{"formula": "cubic ordered Ba0.5Sr0.5MoO3", "sg": "Fm-3m", "xc": "r²SCAN", "elongation of the equilibrium crystal shape": 1, "Wulff shape flatness": 1, "surface energy weighted by Wulff facet area fractions [J m⁻²]": 1.407, "nanoparticle formation energy (size 5 nm) [eV atom⁻¹]": -2.494, "particle sphericity from the Wulff construction": 0.98}
{"formula": "hexagonal Nd10Bi3Te3", "sg": "P-62m", "xc": "r2SCAN+rVV10", "elongation of the equilibrium crystal shape": 1.01, "Wulff shape flatness": 1, "percentage of total facet area from the dominant form in the equilibrium morphology [%]": 46, "surface energy weighted by Wulff facet area fractions [J m⁻²]": 0.99, "nanoparticle formation energy (size 5 nm) [eV atom⁻¹]": -0.887, "particle sphericity from the Wulff construction": 0.95}
{"formula": "trigonal Sc4In2O9", "sg": "P-3c1", "xc": "r²SCAN", "elongation of the equilibrium crystal shape": 1, "Wulff shape flatness": 1.01, "percentage of total facet area from the dominant form in the equilibrium morphology [%]": 55, "surface energy weighted by Wulff facet area fractions [J m⁻²]": 1.45, "nanoparticle formation energy (size 5 nm) [eV atom⁻¹]": -3.012, "particle sphericity from the Wulff construction": 0.93}
{"formula": "hexagonal close-packed Zr", "xc": "r²SCAN", "elongation of the equilibrium crystal shape": 1.06, "Wulff shape flatness": 1, "percentage of total facet area from the dominant form in the equilibrium morphology [%]": 34, "surface energy weighted by Wulff facet area fractions [J m⁻²]": 1.797, "nanoparticle formation energy (size 5 nm) [eV atom⁻¹]": 0.335, "particle sphericity from the Wulff construction": 0.98, "experiment": "mean surface energy = 1.9 J/m² (α (hcp))"}
{"formula": "Zr2PbN", "sg": "P63/mmc", "xc": "r2SCAN+rVV10", "elongation of the equilibrium crystal shape": 1.07, "Wulff shape flatness": 1, "surface energy weighted by Wulff facet area fractions [J m⁻²]": 1.53, "nanoparticle formation energy (size 5 nm) [eV atom⁻¹]": -0.949, "particle sphericity from the Wulff construction": 0.96}
{"formula": "Y4Ni3Zn", "sg": "Pmm2", "xc": "r²SCAN", "elongation of the equilibrium crystal shape": 1.06, "Wulff shape flatness": 1.16, "percentage of total facet area from the dominant form in the equilibrium morphology [%]": 32, "surface energy weighted by Wulff facet area fractions [J m⁻²]": 1.154, "nanoparticle formation energy (size 5 nm) [eV atom⁻¹]": -0.166, "particle sphericity from the Wulff construction": 0.92}
{"formula": "kagome Fe3Sn2", "sg": "R-3m", "xc": "r²SCAN", "elongation of the equilibrium crystal shape": 1, "Wulff shape flatness": 1.06, "percentage of total facet area from the dominant form in the equilibrium morphology [%]": 46, "surface energy weighted by Wulff facet area fractions [J m⁻²]": 1.045, "nanoparticle formation energy (size 5 nm) [eV atom⁻¹]": 0.212, "particle sphericity from the Wulff construction": 0.91}
{"formula": "triclinic BaSrYWO6", "sg": "P-1", "xc": "r2SCAN+rVV10", "elongation of the equilibrium crystal shape": 1.04, "Wulff shape flatness": 1.01, "percentage of total facet area from the dominant form in the equilibrium morphology [%]": 14, "surface energy weighted by Wulff facet area fractions [J m⁻²]": 1.34, "nanoparticle formation energy (size 5 nm) [eV atom⁻¹]": -3.010, "particle sphericity from the Wulff construction": 0.95}
{"formula": "tetragonal KInTe2", "sg": "I4/mcm", "xc": "r2SCAN+rVV10", "elongation of the equilibrium crystal shape": 1.74, "Wulff shape flatness": 1, "percentage of total facet area from the dominant form in the equilibrium morphology [%]": 40, "surface energy weighted by Wulff facet area fractions [J m⁻²]": 0.36, "nanoparticle formation energy (size 5 nm) [eV atom⁻¹]": -0.784, "particle sphericity from the Wulff construction": 0.92}
{"formula": "rhombohedral Ta4C3", "sg": "R3m", "xc": "r2SCAN+rVV10", "elongation of the equilibrium crystal shape": 1.03, "Wulff shape flatness": 1, "percentage of total facet area from the dominant form in the equilibrium morphology [%]": 35, "surface energy weighted by Wulff facet area fractions [J m⁻²]": 3.09, "nanoparticle formation energy (size 5 nm) [eV atom⁻¹]": -0.381, "particle sphericity from the Wulff construction": 0.94}
{"formula": "orthorhombic BaLaCuSe3", "sg": "Pnma", "xc": "r2SCAN+rVV10", "elongation of the equilibrium crystal shape": 1.15, "Wulff shape flatness": 1.091, "percentage of total facet area from the dominant form in the equilibrium morphology [%]": 52, "surface energy weighted by Wulff facet area fractions [J m⁻²]": 0.63, "nanoparticle formation energy (size 5 nm) [eV atom⁻¹]": -1.731, "particle sphericity from the Wulff construction": 0.90}
{"formula": "K2SrAu4", "sg": "R-3m", "xc": "r2SCAN+rVV10", "elongation of the equilibrium crystal shape": 1, "Wulff shape flatness": 4.59, "percentage of total facet area from the dominant form in the equilibrium morphology [%]": 68, "surface energy weighted by Wulff facet area fractions [J m⁻²]": 0.25, "nanoparticle formation energy (size 5 nm) [eV atom⁻¹]": -0.346, "particle sphericity from the Wulff construction": 0.66}